{"compound": "Ni7Pt3", "space_group": "Pmm2", "system": "interstitial H", "method": "r2SCAN", "Eb of one added H atom [eV]": -0.09, "excess volume of the cell with one added H atom over the pristine cell [Å³]": 1.7, "total magnetic moment of the cell with one extra H atom relative to the pristine cell [μ_B]": -0.52, "net magnetic moment reduction caused by one added H atom [μ_B]": 0.52}
{"compound": "NaAc3Pt8", "space_group": "#160", "method": "r2SCAN", "net magnetization [μB/atom]": 0.00}
{"compound": "silver selenide", "space_group": "#62", "method": "r²SCAN+rVV10", "D_calc [g/cm^3]": 8.18, "decomposition energy (negative if stable) [meV atom⁻¹]": 12, "atomisation energy per atom [eV/atom]": 3.13, "measured": "Ag2Se (P212121): cohesive energy 2.91 eV per atom (heats of formation); Ag2Se (naumannite, P212121): density 8.24 g/cm³ (calculated from X-ray cell)"}
{"compound": "AuAl16Ti7O40(010)", "space_group": "#42", "method": "r2SCAN", "remark": "perhaps lowered by a distortion", "surface energy per unit area [J/m2]": 2.39}
{"compound": "Ga2SeS", "space_group": "#156", "method": "rev-vdW-DF2", "E_f [eV/atom]": -0.46}
{"compound": "DyHf4N6(001)", "space_group": "#63", "method": "r2SCAN", "surface energy per unit area [J/m2]": 2.01}
{"compound": "HgZn3Se4", "space_group": "Pmn21", "system": "Cu on Hg's site", "method": "the study of a defect (r²SCAN+rVV10, against HSE06's band edges, with one trapped carrier's self-interaction removed)", "defect formation energy at mid-gap under the most favorable growth conditions [eV]": 0.27}
{"compound": "Li3NdSe3", "space_group": "R-3", "method": "HSE06", "remark": "4f levels left out", "calculated minimum direct band gap [eV]": 3.55, "calculated band gap with SOC [eV]": 3.09}
{"compound": "rutile SnO2", "space_group": "P42/mnm", "system": "(110) surface", "method": "DD-RSH-CAM, as a correction to r²SCAN+rVV10", "depth of the valence band maximum below the vacuum level from DD-RSH-CAM [eV]": 10.17, "E_vac − E_CBM (DD-RSH-CAM) [eV]": 6.36, "measured": "SnO2 (P42/mnm): ionisation energy 8.6 eV, electron affinity 4.3 eV"}
{"compound": "ScIn3S6", "space_group": "#146", "method": "the study of doping limits (r²SCAN+rVV10, against HSE06's band edges)", "CBM energy minus n-type Fermi-level pinning energy [eV]": -0.10, "p-type Fermi-level pinning energy above the valence-band maximum [eV]": 0.77}
{"compound": "ZrSe5", "space_group": "#63", "method": "HSE06", "remark": "without spin-orbit coupling", "calculated Eg [eV]": 0.00}
{"compound": "FeSn3", "space_group": "#64", "method": "r2SCAN", "net magnetization [μB/atom]": 0.56}